Computed values

r2SCAN run on gallium arsenide [No. 216], under a constant hydrostatic pressure of 8 GPa, in tension along [100], other stresses relaxed, stress and strain counted from the hydrostatic state finished: σ_true at 15% tensile strain = 16.5 GPa, σ_true at 17.5% tensile strain = 19.2 GPa, σ_true at 20% tensile strain = 21.6 GPa, σ_true at 22.5% tensile strain = 23.5 GPa, σ_true at 25% tensile strain = 24.8 GPa
r2SCAN run on ruthenium [No. 194], under a constant hydrostatic pressure of 4 GPa, in tension along [2-1-10], other stresses relaxed, stress and strain counted from the hydrostatic state finished: σ_true at 1% tensile strain = 5.07 GPa, σ_true at 2.5% tensile strain = 11.9 GPa, σ_true at 5% tensile strain = 21.3 GPa, σ_true at 7.5% tensile strain = 27.7 GPa, σ_true at 10% tensile strain = 31.5 GPa, σ_true at 12.5% tensile strain = 32.4 GPa
RPBE run on WSi2 [I4/mmm], C11b structure, in uniaxial strain normal to (001), lateral lattice held (remark: past the first instability in r2SCAN) finished: σ_true at 12% tensile strain = 33.2 GPa, σ_true at 15% tensile strain = 34.7 GPa, σ_true at 16.3% tensile strain = 35.0 GPa, σ_true at 18% tensile strain = 34.6 GPa, σ_true at 21% tensile strain = 33.4 GPa
PBEsol run on aluminum [No. 225], in tension along [100], other stresses relaxed (remark: past the first instability in r2SCAN) finished: σ_true at 20% tensile strain = 10.8 GPa, σ_true at 22.5% tensile strain = 11.6 GPa, σ_true at 25% tensile strain = 12.3 GPa, σ_true at 27.5% tensile strain = 12.8 GPa, σ_true at 30% tensile strain = 13.1 GPa, σ_true at 32.5% tensile strain = 13.3 GPa